crystal & symmetry & case & theory & remark & result \\
\hline
NbRh & #10 & structure optimized with r2SCAN, axes chosen so that c > a > b & HSE06 + Boltzmann transport with a constant mean free path & the same calculation in r2SCAN missed its lab check; the lattice has imaginary phonons at 295 K in one or more functionals & ordinary weak-field Hall coefficient at 295 K (negative if electron-like) (averaged over directions) 0.531 ×10⁻¹⁰ m³/C \\
CaPd$_{2}$As$_{2}$ & #139 & relaxed using the r2SCAN functional & r²SCAN + Boltzmann transport with a constant relaxation time & this method missed its lab check on Hall coefficients for a constant mean free path & ordinary weak-field Hall coefficient at 295 K (negative if electron-like) (field along a) -0.385 ×10⁻¹⁰ m³/C; ordinary weak-field Hall coefficient at 295 K (negative if electron-like) (field along c) -0.339 ×10⁻¹⁰ m³/C; ordinary weak-field Hall coefficient at 295 K (negative if electron-like) (averaged over directions) -0.370 ×10⁻¹⁰ m³/C \\
Mg3Au & P-3c1 & r2SCAN structure & r²SCAN + Boltzmann transport with a constant mean free path & this method missed its lab check; a component's sign depends on the scattering that is assumed; the bands' parts of the mean Hall coefficient nearly cancel, so unequal scattering could change even its sign & ordinary weak-field Hall coefficient at 295 K (negative if electron-like) (field along a) 1.32 ×10⁻¹⁰ m³/C; ordinary weak-field Hall coefficient at 295 K (negative if electron-like) (field along c) -1.49 ×10⁻¹⁰ m³/C; ordinary weak-field Hall coefficient at 295 K (negative if electron-like) (averaged over directions) 0.385 ×10⁻¹⁰ m³/C \\
MoPt2-type WPt$_{2}$ & - & structure optimized with r2SCAN, axes chosen so that c > b > a & r²SCAN + spin-orbit coupling + Boltzmann transport with a constant mean free path & the same calculation in r2SCAN missed its lab check; so anisotropic that a polycrystal's value can lie far from the mean & ordinary weak-field Hall coefficient at 295 K (negative if electron-like) (field along a) 2.68 ×10⁻¹⁰ m³/C; ordinary weak-field Hall coefficient at 295 K (negative if electron-like) (field along b) 0.248 ×10⁻¹⁰ m³/C; ordinary weak-field Hall coefficient at 295 K (negative if electron-like) (field along c) 1.70 ×10⁻¹⁰ m³/C; ordinary weak-field Hall coefficient at 295 K (negative if electron-like) (averaged over directions) 1.54 ×10⁻¹⁰ m³/C \\
LaRu$_{2}$Si$_{2}$ & #139 & relaxed using the r2SCAN functional & LAK + Boltzmann transport with a constant mean free path & the same calculation in r2SCAN missed its lab check; so anisotropic that a polycrystal's value can lie far from the mean & ordinary weak-field Hall coefficient at 295 K (negative if electron-like) (field along a) 2.53 ×10⁻¹⁰ m³/C; ordinary weak-field Hall coefficient at 295 K (negative if electron-like) (field along c) 2.44 ×10⁻¹⁰ m³/C; ordinary weak-field Hall coefficient at 295 K (negative if electron-like) (averaged over directions) 2.50 ×10⁻¹⁰ m³/C \\
LuTl3 & Pm-3m & r2SCAN structure & r²SCAN + Boltzmann transport with a constant relaxation time & this method missed its lab check on Hall coefficients for a constant mean free path & ordinary weak-field Hall coefficient at 295 K (negative if electron-like) -2.43 ×10⁻¹⁰ m³/C \\
YCd$_{3}$ & #225 & relaxed using the r2SCAN functional & HSE06 + Boltzmann transport with a constant mean free path & the same calculation in r2SCAN missed its lab check & ordinary weak-field Hall coefficient at 295 K (negative if electron-like) -4.23 ×10⁻¹⁰ m³/C \\
Ag$_{3}$BO$_{3}$ & #155 & relaxed using the r2SCAN functional & HSE06 + Boltzmann transport with a constant relaxation time & the same calculation in r2SCAN missed its lab check on Hall coefficients for a constant mean free path; its Fermi surface is small, so slight doping could change this greatly; the lattice has imaginary phonons at 295 K in one or more functionals; a component's sign depends on the scattering that is assumed & ordinary weak-field Hall coefficient at 295 K (negative if electron-like) (field along a) -2450 ×10⁻¹⁰ m³/C; ordinary weak-field Hall coefficient at 295 K (negative if electron-like) (field along c) -2910 ×10⁻¹⁰ m³/C; ordinary weak-field Hall coefficient at 295 K (negative if electron-like) (averaged over directions) -2600 ×10⁻¹⁰ m³/C \\
Zr$_{2}$PdH$_{2}$ & #139 & relaxed using the r2SCAN functional & r²SCAN + spin-orbit coupling + Boltzmann transport with a constant mean free path & the same calculation in r2SCAN missed its lab check & ordinary weak-field Hall coefficient at 295 K (negative if electron-like) (field along a) -1.40 ×10⁻¹⁰ m³/C; ordinary weak-field Hall coefficient at 295 K (negative if electron-like) (field along c) 0.200 ×10⁻¹⁰ m³/C; ordinary weak-field Hall coefficient at 295 K (negative if electron-like) (averaged over directions) -0.868 ×10⁻¹⁰ m³/C \\
NiAs-type PtSb & - & relaxed using the r2SCAN functional & r²SCAN + spin-orbit coupling + Boltzmann transport with a constant mean free path & the same calculation in r2SCAN missed its lab check & ordinary weak-field Hall coefficient at 295 K (negative if electron-like) (field along a) -0.773 ×10⁻¹⁰ m³/C; ordinary weak-field Hall coefficient at 295 K (negative if electron-like) (field along c) -2.59 ×10⁻¹⁰ m³/C; ordinary weak-field Hall coefficient at 295 K (negative if electron-like) (averaged over directions) -1.38 ×10⁻¹⁰ m³/C \\
Pd3Bi2Se2 & C2/m & r2SCAN structure, axes c < b < a & PBEsol + Boltzmann transport with a constant mean free path & the same calculation in r2SCAN missed its lab check; the mean Hall coefficient's sign depends on the scattering that is assumed & ordinary weak-field Hall coefficient at 295 K (negative if electron-like) (averaged over directions) -1.53 ×10⁻¹⁰ m³/C \\
Nb3Al2N & P4132 & r2SCAN structure & PBEsol + Boltzmann transport with a constant mean free path & the same calculation in r2SCAN missed its lab check & ordinary weak-field Hall coefficient at 295 K (negative if electron-like) 8.73 ×10⁻¹⁰ m³/C \\
fluorite-type PtAl$_{2}$ & #225 & relaxed using the r2SCAN functional & HSE06 + Boltzmann transport with a constant relaxation time & the same calculation in r2SCAN missed its lab check on Hall coefficients for a constant mean free path & ordinary weak-field Hall coefficient at 295 K (negative if electron-like) 0.984 ×10⁻¹⁰ m³/C \\
L12 TiRh$_{3}$ & - & relaxed using the r2SCAN functional & HSE06 + Boltzmann transport with a constant mean free path & the same calculation in r2SCAN missed its lab check & ordinary weak-field Hall coefficient at 295 K (negative if electron-like) 1.68 ×10⁻¹⁰ m³/C \\
W & #229 & relaxed using the r2SCAN functional & PBEsol + Boltzmann transport with a constant relaxation time & the same calculation in r2SCAN missed its lab check on Hall coefficients for a constant mean free path; the mean Hall coefficient's sign depends on the scattering that is assumed & ordinary weak-field Hall coefficient at 295 K (negative if electron-like) 0.408 ×10⁻¹⁰ m³/C \\
ZrBi$_{2}$ & #58 & r2SCAN-optimized geometry with lattice parameters c < a < b & HSE06 + Boltzmann transport with a constant mean free path & the same calculation in r2SCAN missed its lab check; without dispersion, so weakly bound layers or chains may lie too far apart; the mean Hall coefficient's sign depends on the scattering that is assumed; so anisotropic that a polycrystal's value can lie far from the mean & ordinary weak-field Hall coefficient at 295 K (negative if electron-like) (field along a) 46.0 ×10⁻¹⁰ m³/C; ordinary weak-field Hall coefficient at 295 K (negative if electron-like) (field along b) 11.0 ×10⁻¹⁰ m³/C; ordinary weak-field Hall coefficient at 295 K (negative if electron-like) (field along c) -4.40 ×10⁻¹⁰ m³/C; ordinary weak-field Hall coefficient at 295 K (negative if electron-like) (averaged over directions) 17.5 ×10⁻¹⁰ m³/C \\